Calculated properties

We ran HSE06 on Ag_In in indium gallium zinc oxide (space group R3m) (with the pure elements as reservoirs) (remark: not checked against measurements) and found that its defect formation energy of the -2 charge state for EF at the valence band edge is 9.96 eV.

When silica (space group P3121) (α-quartz structure, in compression along [10-10], other stresses relaxed) is calculated with r2SCAN, the lateral strain normal to both the load axis and [-12-10] at 12% axial compression is 1.1 %, the lateral strain normal to both the load axis and [-12-10] at 14% axial compression is 1.5 %, the lateral strain normal to both the load axis and [-12-10] at 16% axial compression is 2.0 %, the lateral strain normal to both the load axis and [-12-10] at 18% axial compression is 2.6 %, the lateral strain normal to both the load axis and [-12-10] at 20% axial compression is 3.5 % and the lateral strain normal to both the load axis and [-12-10] at 22% axial compression is 5.1 %.

We ran PBEsol ΔSCF on r2SCAN+rVV10 geometries on a C atom (in C6H5S; bonded to 2 C and S, and to Ru of the surface) of reacted PhSH (split into C6H5S (on O and Ru) and H (on Ru)) on Ru(0001) with one hcp-bound O atom per four top-layer Ru atoms (2×2 periodicity) (coverage 0.99 per nm²) (remark: not checked against measurements; other products may be lower) and found that its core-level C 1s binding-energy shift (relative to C bonded to 2 C and S in gaseous PhSH, after adding the adsorbate-free surface's work function) is -1.55 eV.

We ran r2SCAN+rVV10 on the etch step Cl2(g) → Cl (on a further Si) + Cl (on the site's own Si and its neighbour H), with the surface's Si-H (the named bond) parted (the first reaction of Cl2 near the Si-H end group's bond of (*Si)(*SiH)2SiH) on H-covered Si(110) with one adatom bound to each topmost Si (1.25 nm² cell) (remark: so low a frequency is only rough) and found that its lower bound on the magnitude of the TS imaginary frequency is 155 cm-1.